First-principles data

When KCu$_{2}$NbS$_{4}$ (#40) is calculated with DFT-r2SCAN, the E$_{f}$ is -1.00 eV/atom. When CaZrN$_{2}$ (#166) is calculated with DFT (LDA), the net magnetization is 0.00 μB per atom. We ran PBEsol with ACBN0's U's on KFeTi$_{3}$O$_{8}$ (#8) and found that its mean Hubbard parameter U for the p states of the most electronegative anion (ACBN0) is 7.2 eV. When Co2SbTe (P-6m2) is calculated with r2SCAN+rVV10, the maximum local magnetic moment is 1.48 Bohr magnetons, the spontaneous magnetization is 0.43 T, the absolute spin polarisation at the Fermi level is 47 % and the E(lowest non-FM order) − E(FM) is 24 meV per magnetic atom.